crystal; space group; system; functional; remark; result
C14 NbMn₂; -; (101̄0) surface plane, 12.4 Å thick film; HSE; -; workfunction 4.2 eV
Zr2TiVN4; R3m; -; GGA-PBEsol; -; lowest zone-center optical phonon frequency (negative if imaginary) 141.6 cm^-1
Ag₂Cu₃Al₈; Cmmm, orthorhombic; (110) surface plane, 20.5 Å thick film; r²SCAN; -; "⟨d_NN⟩ 2.509 Å; z_max − z_min of the slab's atomic positions 18.82 Å; shortest interatomic distance d_min 2.433 Å"
BaZrAs₂O₈; C2/m, monoclinic; Ge at the As position (GeAs), sublattice concentration 1/8; LDA; -; "net μ_spin per cell 1 μB; maximum site-projected spin moment 0.688 μB"
CeY₃Ag₈In₄; Pm3̄m, cubic; -; GGA-PBEsol; -; "density ρ 8.717 g/cc; ⟨d_NN⟩ 2.970 Å; unit cell dimension a 6.906 Å; mean nearest-neighbour (NN) distance of cerium for a coordination number of 8 3.031 Å; mean nearest-neighbour (NN) distance of yttrium for a coordination number of 8 2.977 Å"
perovskite potassium nickel trifluoride; Pm3̄m, cubic; Tl at the K position (TlK), sublattice concentration 1/6; r²SCAN; -; "net μ_spin per cell 0.000 μB; maximum site-projected spin moment 1.706 μB"
Sb2OS2; P4/nmm; -; HSE12; -; median optical transition energy 2.304 eV
HfGe2; P3212; Zr substituting for Hf, 1 in 9; HSE12; -; electronic density of states near the Fermi level (within about 0.4 eV) 0.276 states/eV per atom
Ca₂Ru₂BC; P4mm, tetragonal; -; MS-PBEl; -; V/N 21 A^3/atom
Rb₄Sr₈Bi₄O₁₉F; Fmmm, orthorhombic; -; HSE; -; "computed widest DOS gap near the Fermi level E_F 2.259 eV; computed gap between the highest occupied and lowest unoccupied levels 0.000 eV"
BaPt₂Zn₄; -; slab model of the (100) surface, thickness: approx. 8 Å, indexing: ordered cell, substitution: Mg for outermost Zn; r²SCAN; -; electronic density of states near the Fermi level (within about 0.2 eV) 0.378 states/eV per atom
Mn₂FePdNi₂; P4mm, tetragonal; (110) surface plane, 5.8 Å thick film; r2SCAN+rVV10; -; "electronic density of states near the Fermi level (within about 0.2 eV) 0.529 states/eV per atom; spin polarization near the Fermi level -39.82 %; maximum site-projected spin moment 4.250 μB"
Ta₅As₂P₃; P6̄m2, hexagonal; neutral P on the As site (PAs), supercell of 30 atoms; r²SCAN; -; "average nearest-neighbor outward relaxation at the defect site -0.047 Å; maximum host-atom displacement 0.047 Å"
delta-Sb₂Te; -; Se at the Te position (SeTe) (6-fold site), sublattice concentration 1/12; HSE06+D3(BJ); doubtful; electronic density of states near the Fermi level (within about 0.4 eV) 0.097 states/eV per atom
Au₃GaAl₂; P2₁/m, monoclinic; neutral Ga on the Al site (GaAl) (8-fold site), supercell of 24 atoms; GGA-PBEsol; -; electronic density of states near the Fermi level (within about 0.4 eV) 0.267 states/eV per atom
Ca₃Mg₂Cu₂As₄; P3̄m1, trigonal; Sc at the Ca position (ScCa) (9-fold site), sublattice concentration 1/9; HSE; -; computed gap between the highest occupied and lowest unoccupied levels 0.000 eV
Hf₃ZrS₇Se; Pm, monoclinic; neutral vacancy on the S sublattice (VS) (site 4 of 7), 24-atom supercell, referenced to the pure elements; MS1; doubtful: it includes the strain energy of another functional's geometry; formation enthalpy 4.1 eV
Ni3Sn4; R-3m; neutral Ni-on-Sn antisite (6-fold site), 28-atom cell; HSE; -; electronic density of states near the Fermi level (within about 0.4 eV) 0.369 states/eV per atom
Nb₂RuAl₃; -; slab model of the (101̄0) surface, around 13 Å in thickness, indices relative to the ordered structure's axes; HSE; -; workfunction 4.1 eV
Mn₅Ir; P6̄2m, hexagonal; -; GGA-PBEsol; -; electronic density of states near the Fermi level (within about 0.4 eV) 1.200 states/eV per atom
Rh₃NiB₂; C2/m, monoclinic; -; GGA-PBEsol; -; lowest zone-center optical phonon frequency (negative if imaginary) 58.89 cm^-1
Ni₂SeS₃; P3̄m1, trigonal; 2D form, N = 2 layers; HSE06+D3(BJ); -; electronic density of states near the Fermi level (within about 0.2 eV) 0.287 states/eV per atom
Ba4Mg4Bi2SbAsH4; Pm; -; WC; -; V/N 25 A^3/atom
VMn₂Se₃; Pm, monoclinic; -; HSE; -; "computed widest DOS gap near the Fermi level E_F 0.629 eV; computed gap between the highest occupied and lowest unoccupied levels 0.629 eV; maximum site-projected spin moment 4.157 μB"